Computed values

Compound & Space group & Case & Functional & Remark & Result \\
\hline
α-cristobalite SiO2(101) with 4.9 single silanols per nm² & - & band of the antisymmetric N-H stretch of NH2 bonded to Hf (one mode per cell) at the reacting site after the step O-HfBr3* + NH3 → O-HfBr2(NH2)* + HBr (earlier: HfBr4 binds at O-H and loses Br as HBr), 1.6 nm² cell & rev-vdW-DF2 & not checked against measurements; the product may have lower forms & infrared intensity (per cell, field normal to the surface) 7.8 km/mol \\
the reaction Rh(EtCp)(cod)* → Rh(cyclo[CH2CH2CHCHCH2CHCHCH])(EtCp)* + H* on Rh(211) precovered with 1.1 (EtCp) per nm² & - & 1.78 nm² cell, cod: 1,5-cyclooctadiene & optB88-vdW//rev-vdW-DF2 & the same calculation in rev-vdW-DF2 missed its lab check on clean surfaces' barriers & energy of the transition state relative to the gas-phase reactant -1.76 eV; energy of the transition state less that on the clean surface, both relative to the gas 0.86 eV \\
clean anatase TiO2(101) & - & O atom (bonded to C, and to Ti of the surface; accepting an H bond from O) of intact adsorbed acetylacetone (enol), coverage 0.86 per nm² & PBEsol ΔSCF on r2SCAN+rVV10 geometries & - & core-level O 1s binding energy (from the vacuum level of the adsorbate-free surface, calibrated to one measured line) 537.72 eV; core-level O 1s binding-energy shift (relative to the substrate's own line) 2.05 eV \\
wurtzite ZnO & - & complex of N at the O position and S at the O position (N_O–S_O), in its lowest form at each charge & HSE06 & not checked against measurements & change in formation energy at a hydrostatic volume change of -1.5% (charge 0) 179 meV; change in formation energy at a hydrostatic volume change of +1.5% (charge 0) -175 meV; change in formation energy at -2% biaxial strain in the (001) plane (charge 0) 296 meV; change in formation energy at +2% biaxial strain in the (001) plane (charge 0) -303 meV; change in formation energy at -1% strain under uniaxial stress along [100] in the most favourable orientation (charge 0) 38 meV; change in formation energy at +1% strain under uniaxial stress along [100] in the most favourable orientation (charge 0) -50 meV \\
amorphous Ga2O3 & - & Ga atom (neighbours O at 1.78, 1.79 and 1.94 Å; nearest metal Ga at 2.70 Å; 1.83 Å from the defect) with the most spin in its sphere at an O vacancy with one H 2.1 Å away (charge 0; as H on metal; the missing O was bonded to 3 Ga; the metals nearest to the vacant site are Ga at 1.1 Å, Ga at 1.8 Å, Ga at 3.0 Å, Ga at 3.5 Å and Ga at 3.7 Å) & LAK on r2SCAN geometries & a learned potential made the glass; this form is never the stable one in HSE06 & net s spin on the atom (in its PAW sphere) 0.054 electrons; net p spin on the atom (in its PAW sphere) 0.084 electrons; net d spin on the atom (in its PAW sphere) 0.020 electrons \\
orthorhombic Ta3N5 & - & Ce at the Ta position (Ce_Ta), on the 4c site with 6 N neighbours at a mean 2.08 Å & r²SCAN & this charge state isn't settled & Bader charge of the Ce atom (defect charge +3) 2.21 e; Bader charge of the Ce atom (defect charge +2) 2.20 e; Bader charge of the Ce atom (defect charge -1) 2.14 e \\
hydroxylated monoclinic HfO2(001), with 7.6 bridging OH per nm², after adding 7.6 HF per nm² & - & one impact of a neutral 25 eV Ar atom, incident along the normal, aimed at a point 0.1 Å from the highest Hf atom, on a line that passes 0.70 Å from F at the top and 1.99 Å from H at the top, slab at 0 K & r2SCAN molecular dynamics & the total energy wasn't well conserved; one trajectory, not a mean & kinetic energy of the atoms that stay (at the run's end, after 450 fs) 4.71 eV; gain in potential energy (at the run's end, after 450 fs) 7.62 eV; energy carried off by the damping that stands for the surrounding solid (at the run's end, after 450 fs) 8.29 eV \\
single V atom adsorbed on Hf(0001) & - & - & r2SCAN+rVV10 & this method missed its lab check on metal adatoms; the slab's magnetism may be an artefact & adsorption energy from the free atom (negative if bound) -3.945 eV \\
protonolysis reaction SiHClI2(g) + HCl(g) → SiCl2I2(g) + H2(g) & - & - & PW6B95-D3(BJ)//ωB97X-D3(BJ) & the same calculation in ωB97M-V missed its lab check on activation energies & activation enthalpy at 298 K (from separated reactants, singlet path) 162.2 kJ/mol \\
subsurface N migration toward the (100) surface of W & - & 1.2 N atoms/nm², from its most stable site 2.15 to 4.3 Å deep to that up to 2.15 Å deep & BEEF-vdW + harmonic transition-state theory on rescaled rev-vdW-DF2 geometries and vibrations & the same calculation in rev-vdW-DF2 missed its lab check & log10 of the rate constant in s⁻¹ (200 °C) 4.7; log10 of the rate constant in s⁻¹ (300 °C) 6.1; log10 of the rate constant in s⁻¹ (400 °C) 7.2 \\
shorted thin-film capacitor of wurtzite-structured Al0.75Y0.25N(0001) with Ta-terminated TaC(111) as top and bottom electrodes & - & 8 cation planes thick, ordered alloy with zigzag chains of the rarer cation, rock-salt TaC strained to fit the film, abrupt single-domain model, planes counted from the interface that the polarization points away from & r2SCAN+rVV10 & not checked against measurements; the electrode is strained by up to 6.2% & out-of-plane polar cation-anion offset in cation plane 7 0.59 Å; out-of-plane polar cation-anion offset in cation plane 8 0.58 Å \\
monocation [Ce(C8H4O4)(H2O)8]⁺ in water solution & - & tricapped trigonal prismatic, doublet, ligand bound by 1 carboxyl O; ligand, in any protonation state: phthalate & B3LYP-D4/C-PCM with no outer waters & - & highest harmonic wavenumber 3840 cm-1 \\
amorphous In-Zn oxide (In:Zn = 1:3) & - & O atom (bonded to 1 In and 3 Zn; to 2 In and 2 Zn without the defect; 3.70 Å from the defect) at an O vacancy holding one H (charge -1; as H on metal; the missing O was bonded to 1 In and 3 Zn; nearest metals Zn at 1.9 Å, Zn at 2.1 Å, Zn at 2.1 Å, In at 2.2 Å and Zn at 3.1 Å) & HSE06 on r2SCAN geometries & such values missed their lab check; a learned potential made the glass; it may ionize in a larger cell; metals trap two of the electrons, and in HSE06 such forms are almost never as stable as charge +1 & quadrupole coupling C_Q of ¹⁷O 3.94 MHz \\
non-crystalline In-Ga oxide of metal composition In:Ga = 2:1 & - & In atom (bonded to 5 O and 1 H; to 6 O without the defect; 2.30 Å from the defect) at an O vacancy holding one H (charge +1; as H on metal; the missing O was bonded to 4 In; nearest metals In at 2.0 Å, In at 2.2 Å, In at 2.3 Å, In at 2.6 Å and In at 3.6 Å) & LAK on r2SCAN geometries & such values missed their lab check, which had only other elements; a learned potential made the glass & quadrupole coupling C_Q of ¹¹⁵In 156 MHz \\
In2O3 (Ia-3) with Si on 1.56% of the In sites (4.8×10²⁰ cm⁻³) & - & periodic array of neutral dopants, site beside 6 O, at the undoped r2SCAN lattice, site symmetry -3, no spin-orbit coupling & TASK on r2SCAN geometries & the same calculation in HSE06 missed its lab check; another form is close in energy, and other methods may prefer it & calculated change in the band gap (undoped host with as many electrons in jellium) -0.025 eV; rise of the absorption edge (undoped host with as many electrons in jellium) 0.746 eV; optical effective mass (undoped host with as many electrons in jellium) 0.344 m_e; unscreened plasma energy (undoped host with as many electrons in jellium) 1.38 eV \\
PtCl2(CO)2 adsorbed on Si-terminated PtSi(011) (axes b < a < c) carrying 15.8 preadsorbed Si per nm² & - & 1.58 nm² cell & rev-vdW-DF2 & the surface itself rearranges; an adsorbed state may be short-lived; the search may have missed a lower arrangement of the layer & shortest bond from adsorbate Pt to surface Si 2.52 Å; shortest bond from adsorbate C to surface Si 1.92 Å; shortest bond from adsorbate Cl to surface Si 2.21 Å; longest Pt-C bond length within the adsorbate 2.05 Å; longest C-O bond length within the adsorbate 1.20 Å; longest Pt-Cl bond length within the adsorbate 2.66 Å \\
stibnite Sb2S3 & Pnma & Rh on Sb's site, on the 4c site with 5 S neighbours at a mean 2.70 Å & r2SCAN+rVV10 & this charge state isn't settled & distance from the Rh atom to its nearest neighbour, S (charge +2) 2.24 Å; displacement of the Rh atom from the lattice site (charge +2) 0.45 Å; distance from the Rh atom to its nearest neighbour, S (charge +1) 2.25 Å; displacement of the Rh atom from the lattice site (charge +1) 0.36 Å; distance from the Rh atom to its nearest neighbour, S (charge 0) 2.25 Å; displacement of the Rh atom from the lattice site (charge 0) 0.33 Å \\
cubic diamond (C) & - & B interstitial defect (B_i), net spin 1 μB at charge 0 and 0 μB at charge -1 & r²SCAN & the same atoms are lower as another defect; may be a broken-symmetry spin state; it has rearranged away from the named sites; such values missed their lab check & relaxation energy (charge 0, from the geometry of charge -1) 0.34 eV; Huang Rhys factor (charge 0, from the geometry of charge -1) 6.6; effective phonon energy (charge 0, along the 0/-1 configuration coordinate) 51 meV; relaxation energy (charge -1, from the geometry of charge 0) 0.41 eV; Huang Rhys factor (charge -1, from the geometry of charge 0) 6.2; effective phonon energy (charge -1, along the 0/-1 configuration coordinate) 65 meV \\
h-BN & #194 & complex of Al at the B position and antisite N on the B sublattice (Al_B–N_B), at the measured lattice, charge -1, spin 1/2, about C1 symmetry, nucleus: N with 3 B at 1.43 to 1.48 Å, 1.48 Å from the atom with the most spin, the higher in isotropic coupling's size of 2 such & PBEsol on HSE06 geometries & this charge is never the stable one; a lower, rearranged state exists & isotropic ¹⁴N hyperfine coupling a 8.65 MHz; axial ¹⁴N hyperfine coupling b (A∥ = a + 2b) 2.09 MHz; quadrupole coupling eQVzz/h of ¹⁴N -0.47 MHz; net spin on the atom (in its Voronoi cell) 0.046 electrons \\
splitting of SiF2(CH3)2* into co-products SiF2CH3* and CH3* on the (111) face of platinum & - & - & harmonic transition-state theory on rev-vdW-DF2 & this method missed its lab check on barriers & log10 of the forward rate constant in s⁻¹ (200 °C) -0.5; log10 of the forward rate constant in s⁻¹ (300 °C) 1.5; log10 of the forward rate constant in s⁻¹ (400 °C) 2.9; log10 of the backward rate constant in s⁻¹ (300 °C, per site at unit coverages) -6.1; log10 of the reaction probability per collision from the gas (300 °C) -10.9 \\
hydroxylated hexagonal La2O3(0001), with 10.0 OH per nm² & - & Al atom (in C2H5Al; bonded to C, and to 3 O of the surface) of the adsorbed product of the step O-H* + O-AlEt2* → (O)2AlEt* + C2H6 (earlier: AlEt3 monomer binds at O-H and loses Et as C2H6), coverage 0.83 per nm² & r2SCAN ΔSCF on r2SCAN+rVV10 geometries & not checked against measurements; one of several forms of this termination; the surface is metastable, as it has a lower form; the product may have lower forms & initial-state part of the Al 2p3/2 shift (relative to Al bonded to 3 C in gaseous AlEt3) -1.72 eV \\
amorphous In-Ga-Zn oxide (In:Ga:Zn = 1:1:4) & - & Zn atom (bonded to 4 O; 3.71 Å from the defect) at an O vacancy (charge 0; the missing O was bonded to 4 Zn; nearest metals Zn at 1.6 Å, Zn at 1.7 Å, Zn at 1.8 Å, Zn at 1.8 Å and Ga at 3.5 Å) & LAK on r2SCAN geometries & such values missed their lab check; a learned potential made the glass & quadrupole coupling C_Q of ⁶⁷Zn -19.3 MHz \\
argutite (GeO2) & - & Pt at the Ge position (Pt_Ge), charge +1, spin 1/2, about D2h symmetry, nucleus: O with 1 Pt at 1.91 Å and 2 Ge at 1.92 Å, 1.91 Å from the atom with the most spin, mean of 2 alike & HSE06 & - & isotropic ¹⁷O hyperfine coupling a -15.6 MHz; axial ¹⁷O hyperfine coupling b (A∥ = a + 2b) -26.4 MHz; net spin on the atom (in its Voronoi cell) 0.152 electrons; net s spin on the atom (in its PAW sphere) 0.003 electrons; net p spin on the atom (in its PAW sphere) 0.129 electrons \\
OsAl & #221 & free-standing [100] NW (diameter 0.83 nm), 12 atoms per repeat, as Al6Os6 & PBEsol on rescaled r2SCAN geometries & this method missed its lab check on elements' work functions & work function 4.35 eV \\
SiHCl3* → SiHCl2* + Cl* on CsCl-type RuSi(110), Ru/Si termination, 3.1 PF3 per nm² precoverage & - & 0.97 nm² cell & harmonic transition-state theory on RPBE//rev-vdW-DF2 & the path may rise further; only an estimate, as no saddle converged; the reactant is unbound in this method, so this means little & log10 of the forward rate constant in s⁻¹ (200 °C) -1.3; log10 of the forward rate constant in s⁻¹ (300 °C) 0.9; log10 of the forward rate constant in s⁻¹ (400 °C) 2.5 \\
antipolar Pbca Hf0.5Zr0.5O2 (100) slab in vacuum (6 cation layers) & - & indexed on a 10.0 × 5.2 × 5.1 Å cell, Hf and Zr in alternate planes, with 1 NH3 taken up on each face per 27 Å² cell & HSE06 on r2SCAN+rVV10 geometries & not checked against measurements; sensitive to the arrangement of H & magnitude of the difference between its faces' vacuum levels 0.03 eV \\
Mo(CH3NCH2)(N(CH3)2) adsorbed on Si-terminated Mo3Si(110) precovered with 14.8 Si per nm² & - & 1.35 nm² cell & RPBE//rev-vdW-DF2 & the same calculation in rev-vdW-DF2 missed its lab check on clean surfaces; the surface itself rearranges; the layer has a lower arrangement that the search missed & formation energy (against Mo(s), CH4(g), NH3(g) and H2(g)) 5.13 eV; change in adsorption energy from the clean surface (positive if weaker) 0.33 eV \\
TiB2 & P6/mmm & Re migration by the vacancy mechanism, on Ti's site, paired with a vacancy of Ti & r²SCAN & this method missed its lab check; may not be converged with the cell's size & activation energy of diffusion at a fixed vacancy concentration 6.20 eV \\
c-Si & - & complex of a substitutional Au atom and a Fe interstitial defect (Au_Si–Fe_i), charge 0, spin 3/2, about Cs symmetry, nucleus: Si with 3 Si at 2.34 to 2.39 Å, 1 Au at 2.47 Å and 1 Fe at 2.57 Å, 2.57 Å from the atom with the most spin, mean of 2 alike & r2SCAN on HSE06 geometries & the isotropic part lacks core polarization & isotropic ²⁹Si hyperfine coupling a 8.45 MHz; axial ²⁹Si hyperfine coupling b (A∥ = a + 2b) 2.86 MHz \\
fragmentation of surface-bound CHCHCHCHC into CHCHC and C2H2 adsorbates on ZrSi2(021) (Si as the terminating layer, unit cell edges c < a < b) & - & - & rev-vdW-DF2 & - & C-C distance in the transition state (breaking bond) 1.97 Å; magnitude of the transition state's imaginary frequency (rigid slab) 343 cm-1; net Bader charge on the adsorbate in the transition state -3.23 e; zero-point correction to the forward barrier -0.08 eV \\
Ni2Al3 & #164 & D513 structure, in tension along [0001], other stresses relaxed & r²SCAN & - & Young's modulus (at small strain) 298 GPa \\
bare β-Si3N4(0001) & - & surface Si atom (bonded to 3 N, and to Cl of the adsorbate; 0.2 Å below the adsorbate-free surface's top heavy atom; one of 2 alike) beside reacted Cl2 (split into 2 × Cl (on Si)), coverage 0.67 per nm² & r2SCAN+rVV10 & the surface is metastable, as it has a lower form; other products may be lower & shortest bond length Si-N 1.70 Å; longest bond length Si-N 1.78 Å; bond length Si-Cl (to the adsorbate) 2.01 Å \\